Simulation summary

Within GFN1-xTB (tight binding), a free-standing 2D crystal of ordered ZrSe₁.₅S₀.₅ is found to have a harmonic mean of the directional hole effective masses of 0.439 m0. Within GGA-PBE, W₆Mo intermetallic [C2/m, monoclinic] (remark: doubtful: it includes the strain energy of another functional's geometry) is found to have a formation energy per atom of 0.01 eV atom⁻¹. the (110) ordered Hf₀.₈Ti₀.₂N surface [I4/mmm, tetragonal] (6.7 Å thick) was studied in GGA-PBEsol, where its WF equals 2.37 eV. A sheet of ZrS2 was studied in GGA-PBE, where its CBM depth below vacuum equals 5.50 eV. Within HSE06@PBE, the (010) Ge₂BiSbTe₅ surface [Cm, monoclinic] (12.1 Å thick) is found to have a calculated direct gap Eg,dir of 1.032 eV. The (001) facet of PbF₂ (lead fluoride) [P2₁2₁2₁, orthorhombic] (12.1 Å thick) was studied in HSEsol, where its calculated VBM–CBM gap equals 5.42 eV. Experimentally, bulk PbF2 (phase not stated) has a band gap of 5.8 eV (300 K). Ta3AlSi2C5 [Cm] was studied in GGA-PBE, where its calculated VBM–CBM gap equals 0.00 eV. A thin (001)-oriented layer of SiO₂ (≈9 Å thick, O → S substitution at the outermost O sites) was studied in GGA-PBE, where its CBM depth below vacuum equals 4.13 eV.